Calculated properties

* Ti2Co3In [P4/mmm]: r2SCAN distance between the nearest titanium and cobalt atoms 2.51 angstrom, distance between the nearest cobalt and indium atoms 2.78 angstrom
* Pb5TeO8 [P21/c]: r2SCAN distance between the nearest tellurium and oxygen atoms 1.90 angstrom, distance between the nearest lead and oxygen atoms 2.21 angstrom
* RbSr2US5 [Immm]: r2SCAN+rVV10 distance between the nearest uranium and sulfur atoms 2.55 angstrom, distance between the nearest strontium and sulfur atoms 2.91 angstrom, distance between the nearest rubidium and sulfur atoms 3.70 angstrom
* Sc5Hf2Zr4 [C2/m]: r2SCAN minimum Sc–Sc interatomic distance 2.85 angstrom, distance between the nearest scandium and hafnium atoms 2.98 angstrom, distance between the nearest scandium and zirconium atoms 2.99 angstrom, distance between the nearest hafnium and zirconium atoms 3.09 angstrom
* C3H10N2O5 [Pna21]: r2SCAN+rVV10 distance between the nearest hydrogen and oxygen atoms 0.98 angstrom, distance between the nearest hydrogen and nitrogen atoms 1.02 angstrom, distance between the nearest carbon and hydrogen atoms 1.09 angstrom, distance between the nearest carbon and oxygen atoms 1.25 angstrom
* Sr5Pd2Au [I4/mcm]: r2SCAN minimum Pd–Pd interatomic distance 2.78 angstrom, distance between the nearest strontium and palladium atoms 3.21 angstrom, distance between the nearest strontium and gold atoms 3.47 angstrom
* Pd2CuAl [P4/mmm]: r2SCAN distance between the nearest palladium and aluminum atoms 2.63 angstrom, distance between the nearest palladium and copper atoms 2.63 angstrom
* CaScSn [P4/nmm]: r2SCAN distance between the nearest scandium and tin atoms 3.01 angstrom, distance between the nearest calcium and tin atoms 3.29 angstrom